According to GLLB-SC, SnHfS₄ [P3m1, no. 156] (lattice fixed to that of SnPtS₄) has a harmonic average of the effective mass of holes over crystal directions of 0.566 mₑ.
At the PET-MAD-S 1.6 (machine-learned potential) level, TiP [Fm3̄m, no. 225] shows a bulk modulus of 126 GPa.
According to HSE06@PBE, BaSnHf₂O₆ [P4/mmm, no. 123] has a calculated direct band gap of 4.298 eV.
According to PBEsol, NiCo₂Si₆ [Immm, no. 71] has a formation energy of -0.57 eV per atom.